Computed values

| Crystal | Symmetry | System | Theory | Remark | γ_surf [J m⁻²] |
|---|---|---|---|---|---|
| Y2CuGa(110) surface | Fm-3m | 12.3-Å-thick slab | DFT (LDA) | doubtful: it includes the strain energy of another functional's geometry | 1.23 |
| MoAs(11-20) surface | P-6m2 | 8.3-Å-thick slab | rMS-RPBEl | doubtful: it includes the strain energy of another functional's geometry | 1.89 |
| Sc3SiSe2 | C2/c | (010) surface, 11.4 Å film | DFT-HSE06 | doubtful: it includes the strain energy of another functional's geometry | 1.58 |
| Ti3C2N(010) surface | Immm | 10.6-Å-thick slab | DFT-HSE06 | doubtful: it includes the strain energy of another functional's geometry | 1.62 |